formula	case	theory	remark	E<sub>TS</sub> relative to the separated reactants [eV]
wurtzite-type CoO(0001) surface with a bridging OH coverage of 5.7 nm⁻² (model of the native oxide of Co)	reaction Mo(C6H6)2 → Mo(C6H6)* + C6H6, 1.40 nm² of surface per supercell	optB88-vdW//r2SCAN+rVV10	r2SCAN+rVV10 missed its lab check on barriers; a lower path may exist; a structure isn't fully relaxed; this method nearly closes the oxide's gap	-0.08